r2SCAN+rVV10 run on triclinic AlBa2S4 (No. 2) finished: C24 = -0.2 GPa, C25 = 0.1 GPa, C26 = -0.8 GPa, C34 = -10.1 GPa, C35 = 1.4 GPa, C36 = -0.2 GPa
r2SCAN+U run on Ca3ZnCoO6 (C2/c) finished: C44 = 67.8 GPa, C55 = 99.9 GPa, C66 = 60.4 GPa, C15 = 31.0 GPa, C25 = -10.4 GPa, C35 = 4.0 GPa
r2SCAN meta-GGA run on La2C2Te (C2/c) finished: C44 = 23.2 GPa, C55 = 39.4 GPa, C66 = 56.6 GPa, C15 = -2.6 GPa, C25 = -18.8 GPa, C35 = 17.6 GPa
r2SCAN meta-GGA run on tetragonal SrBa2BN3 (No. 123) finished: C11 = 109 GPa, C12 = 35.5 GPa, C13 = 45.5 GPa, C33 = 120 GPa, C44 = 3.4 GPa, C66 = 41.0 GPa
r2SCAN meta-GGA run on Cu2ZrSeS2 (C2/m) finished: C44 = 15.4 GPa, C55 = 23.2 GPa, C66 = 20.4 GPa, C15 = 20.0 GPa, C25 = 10.3 GPa, C35 = 11.8 GPa
r2SCAN meta-GGA run on TiAu3 (Pmmn) finished: C11 = 258 GPa, C12 = 113 GPa, C13 = 106 GPa, C22 = 215 GPa, C23 = 138 GPa, C33 = 259 GPa
r2SCAN+rVV10 run on Hg(AsF6)F (P21/c) finished: C46 = -0.2 GPa
r2SCAN meta-GGA run on monoclinic FeHoGe2 (No. 11) finished: C11 = 163 GPa, C12 = 65.9 GPa, C13 = 62.2 GPa, C22 = 152 GPa, C23 = 69.7 GPa, C33 = 159 GPa
r2SCAN meta-GGA run on triclinic W2RuSe4 (No. 2) finished: C24 = 1.5 GPa, C25 = 1.2 GPa, C26 = -6.9 GPa, C34 = -11.6 GPa, C35 = 4.0 GPa, C36 = 1.2 GPa
r2SCAN meta-GGA run on orthorhombic ZnPd2Sr2 (No. 71) finished: C44 = 19.2 GPa, C55 = 19.3 GPa, C66 = 34.3 GPa
r2SCAN meta-GGA run on monoclinic Zn4Au2Ba3 (No. 12) finished: C44 = 10.0 GPa, C55 = 12.7 GPa, C66 = 9.5 GPa, C15 = -5.1 GPa, C25 = -6.3 GPa, C35 = -5.5 GPa
r2SCAN meta-GGA run on rhombohedral Pd4Rh (No. 166) finished: C11 = 310 GPa, C12 = 142 GPa, C13 = 120 GPa, C33 = 324 GPa, C44 = 60.4 GPa, C14 = -28.6 GPa
r2SCAN meta-GGA run on orthorhombic ZrCu2Si (No. 63) finished: C11 = 265 GPa, C12 = 75.0 GPa, C13 = 144 GPa, C22 = 319 GPa, C23 = 83.6 GPa, C33 = 209 GPa
r2SCAN+rVV10 run on triclinic H3BO3 (No. 2) finished: C45 = -1.9 GPa, C46 = -2.6 GPa, C56 = 1.4 GPa
r2SCAN+rVV10 run on monoclinic GaSbTe3 (No. 11) finished: C44 = 5.6 GPa, C55 = 11.1 GPa, C66 = 19.5 GPa, C15 = -2.4 GPa, C25 = -1.5 GPa, C35 = 5.7 GPa
r2SCAN meta-GGA run on monoclinic Al2Au2Cu3 (No. 12) finished: C11 = 228 GPa, C12 = 131 GPa, C13 = 96.3 GPa, C22 = 164 GPa, C23 = 138 GPa, C33 = 188 GPa